First-principles data

Rh3CuAl2 [P4/mmm], neutral Cu-on-Rh antisite (8-fold site), 24-atom cell, from the pure elements
functional: r²SCAN
formation enthalpy: 0.53 eV

Ti₆RuAlC₄ [P6̄m2], neutral Ti vacancy (site 3 of 3), 48-atom supercell, referenced to the pure elements
functional: r2SCAN+rVV10
formation enthalpy: 7.95 eV